{"formula": "scandium trialuminide (Al3Sc)", "sg": "Pm-3m", "case": "Ir atom occupying an Al lattice site", "xc": "PBEsol on r²SCAN geometries", "remark": "not checked against measurements", "heat of solution of iridium (references: bulk Ir and bulk Al) [eV]": -1.15}
{"formula": "bare tungsten(110)", "case": "HfI4 adsorbed on a full inhibitor layer of aniline (bound by aniline → C6H6N* + ½ H2; 2.0 per nm²), surface cell area 1.48 nm², p = 10 Pa", "xc": "transition-state theory on rev-vdW-DF2//r²SCAN+rVV10", "remark": "not checked against measurements; the inhibitors move aside, over an unknown barrier; with estimated vibrations", "common logarithm of the fraction of sites occupied by the intact molecule at equilibrium at 250 °C, disregarding reactions": 0.0}
{"formula": "monoclinic HfO2", "sg": "P21/c", "case": "C on O's site next to interstitial H, on the O site with 3 Hf neighbours at a mean 2.08 Å, net spin 1 μB at charge +2 and 0 μB at charge +1", "xc": "r²SCAN", "remark": "it has rearranged away from the named sites; one charge is never the lowest (negative U); such values missed their lab check", "reorganization energy in charge state +2, from the optimized geometry of charge state +1 [eV]": 1.09, "Huang–Rhys factor in charge state +2, starting from the geometry of charge state +1": 26, "ħΩ (charge +2, +2/+1 configuration coordinate) [meV]": 36, "reorganization energy in charge state +1, from the optimized geometry of charge state +2 [eV]": 1.06, "Huang–Rhys factor in charge state +1, starting from the geometry of charge state +2": 26, "ħΩ (charge +1, +2/+1 configuration coordinate) [meV]": 34}
{"formula": "amorphous SiOCN (hydrogen content 11 at.%, cell composition Si40O40N18C10H14)", "case": "reaction Si-C + H2 → Si-H + H-C of one molecule with one Si-C bond, at one 1.83 Å bond picked as typical, with the attacked Si bonded to 1 O, 1 N and 2 C, and the leaving C to 4 Si at angles of 105°, 107° and 117° to the bond", "xc": "PBE0-D3(BJ) on r²SCAN+rVV10 geometries", "remark": "the same calculation in r2SCAN+rVV10 missed its lab check on reaction energies; the glass is a bond-switching model", "ΔE_rxn (vs. free molecule + empty glass, negative = favourable) [eV]": 0.69}
{"formula": "5-layer stack of InSe in AbbA CaaC AbbA CaaC AbbA stacking", "case": "stacking sequence read from the bottom up, capital letters denote anions", "xc": "r²SCAN+rVV10", "remark": "not checked against measurements", "interlayer binding energy per van der Waals gap [meV/Å^2]": 14.89, "electrostatic potential difference (vacuum above minus vacuum below) [mV]": 0.0, "out-of-plane 2D polarisation (positive upwards) [pC/m]": 0.000}
{"formula": "homogeneous gas reaction in which RhCl(PF3)2 and AlH(CH3)2 swap ligands to yield RhH(PF3)2 and Al(CH3)2Cl", "xc": "r²SCAN-D4//ωB97X-D3(BJ)", "remark": "not checked against measurements", "reaction enthalpy ΔHr (298 K) [kJ/mol]": -68.7}
{"formula": "hexagonal ZnO (P63mc) with Nb substituting for 6.25% of the Zn atoms (2.6×10²¹ cm⁻³)", "case": "neutral dopants in a periodic supercell, undoped r2SCAN lattice parameters, without SOC", "xc": "r²SCAN", "remark": "the same calculation in HSE06 missed its lab check", "electron optical mass parallel to c for the rigid-band host at equal carrier concentration [m₀]": 0.570, "optical effective mass perpendicular to the c axis (undoped host, rigid bands, same electron concentration) [m₀]": 0.592}
{"formula": "CH3CH2I adsorbed on Mo(110) precovered with 2.9 (CH3)3CN per nm²", "case": "1.75 nm² cell", "xc": "r²SCAN+rVV10//rev-vdW-DF2", "remark": "the same calculation in rev-vdW-DF2 missed its lab check on clean surfaces", "adsorbate binding energy (negative = attractive) [eV]": -1.14}